Si3H, sheet | LDA | theoretical bandgap: 1.0 eV
trigonal Zn2SSe (P3m1, #156) | SevenNet-l3i5 (machine-learned potential) | average volume per atom: 22 Å^3/atom